formula; space group; system; theory; density of states within about 0.4 eV of the Fermi level [states/eV per atom]
AuInBi; P3m1; neutral antisite Bi on the In sublattice (site 3 of 3), periodic cell with 36 atoms; hybrid DFT (HSE06); 0.349